single Hf atom on freestanding pristine monolayer 1T-TiS2, most stable binding configuration by r2SCAN+rVV10 (remark: a lower state that displaces an atom of the sheet isn't counted) -> out-of-plane distance from the center plane of the sheet 1.31 Å, Bader effective charge of Hf, positive for electron loss 2.05 e, shortest Hf-S distance 2.37 Å, shortest Hf-Ti distance 3.06 Å
a-InGaZnO4, Ga atom (bonded to 4 O; 3.94 Å from the defect) at an O vacancy holding one H (charge +1; as H on metal; the missing O was bonded to 2 In and 1 Zn; nearest metals In at 2.1 Å, In at 2.1 Å, Zn at 2.3 Å, Ga at 2.9 Å and Zn at 3.1 Å) by HSE06 on r2SCAN geometries (remark: such values missed their lab check; a learned potential made the glass; the structure isn't a minimum in HSE06) -> C_Q(⁷¹Ga) 13.5 MHz
single Co adatom on one layer of pseudomorphic Ag on Ru(0001) by transition-state theory on PBEsol with r2SCAN+rVV10's prefactor (remark: not checked against measurements; the added element's arrangement is assumed; only a scale, as the barrier is under 3 kT) -> hopping rate per path in the easiest direction at 25 °C 1.3e+11 s⁻¹, hopping rate per path in the easiest direction at 100 °C 2.3e+11 s⁻¹, hopping rate per path in the easiest direction at 250 °C 4.3e+11 s⁻¹, hopping rate per path in the easiest direction at 400 °C 6e+11 s⁻¹
adsorbed Mo monomer on clean NiSi(010) (Miller indices referred to the Pnma cell with shortest edge b) by r2SCAN+rVV10 (remark: this method missed its lab check on metal adatoms; the thin slab distorts; the surface is metastable, as it has a lower form) -> energy change on adsorbing an isolated atom on the surface (negative if bound) -5.262 eV
Cu at the Σ11 (113)[1-10] symmetric tilt grain boundary in fcc Rh, on Rh sites, solute coverage 8.35 atoms/nm² by r2SCAN -> minimum Cu-Rh distance 2.48 Å, minimum Cu-Cu distance 2.69 Å, net atomic charge of the Cu solute from Bader analysis 0.21 e, extra boundary-normal displacement of the grains compared with the clean boundary (positive = expansion) -0.11 Å
amorphous In-Ga-O with In:Ga = 3:1, O atom (neighbours Ga at 1.91 Å (which has 5 O), In at 2.09 Å (5 O), In at 2.35 Å (6 O), In at 2.40 Å (6 O); 2.88 Å from the defect) at an O vacancy (charge +2; the missing O was bonded to 2 In and 1 Ga; nearest metals In at 2.1 Å, Ga at 2.4 Å, In at 2.8 Å, In at 3.1 Å and In at 3.5 Å), broadened by 1 eV, energy scale aligned to the experimental peak of ZnO by r2SCAN with a full core hole (remark: such values missed their lab check; a learned potential made the glass; includes a lasting rearrangement of the glass) -> O K-edge NEXAFS peak position (5th of 5) 544.9 eV
YAG (yttrium aluminium garnet) (Ia-3d, no. 230), P_{Al} defect, at the 24d position, 4 × O at ⟨d⟩ = 1.77 Å by r2SCAN with HSE06 band edges (remark: the host's gap may be too narrow) -> (0/+2) thermodynamic transition level above the valence band edge 5.15 eV, (0/+2) thermodynamic transition level below the conduction band edge 1.10 eV
beta-Si3N4 (P63/m), C on Si's site next to O on N's site, charge 0, spin 1/2, on the N site with 3 Si at a mean 1.73 Å, about Cs symmetry, nucleus: Si with 4 N at 1.73 to 1.74 Å, 4.68 Å from the atom with the most spin, mean of 2 alike by PBEsol on HSE06 geometries -> integrated spin magnetization in the atom's Voronoi volume 0.003 electrons
gas-phase reaction Al(CH3CH(CH3)O)(N(CH3)2)2 → AlH(N(CH3)2)2 + CH3C(CH3)O by ωB97M(2)//PBE0-D3(BJ) (remark: not checked against measurements) -> reaction enthalpy ΔrH at T = 298 K 170.4 kJ/mol
N2O on amorphous Al2O3 with 7.2 OH/nm², molecular adsorption, coverage 0.90 nm⁻² by r2SCAN+rVV10 (remark: one small patch, and a learned potential made the glass; the surface is metastable, as it has a lower form) -> total Bader charge summed over the adsorbate atoms, net of nuclear charge -0.02 e, ΔE_vac on adsorption 0.07 eV
In-Ga-Zn oxide (amorphous, 1:2:1 metal atomic ratio), O atom (bonded to 1 In, 1 Ga and 1 Zn; 3.45 Å from the defect) at interstitial H (charge -1; as H on metal; nearest metals Zn at 1.8 Å, In at 1.9 Å, Zn at 2.8 Å, Ga at 3.0 Å and Zn at 3.2 Å) by LAK on r2SCAN geometries (remark: such values missed their lab check; a learned potential made the glass; usually not the lowest form at this charge; includes a lasting rearrangement of the glass) -> NQCC C_Q for ¹⁷O 4.53 MHz
polar Pca2₁ ZrO2 containing In on 12.5% of cation sites together with compensating O-site vacancies on 3.12% of O sites, zero stress, one Zr28In4O62 SQS supercell, coherent switching, oxygen moving across the cation planes, Pbcm pathway by PBEsol (remark: not checked against measurements) -> polarization switching barrier 131.0 meV per formula unit, E_reversed − E_initial (dopants fixed in place) 6.0 meV per formula unit, spontaneous polarisation along c, taken as half the switched charge 68.5 μC/cm²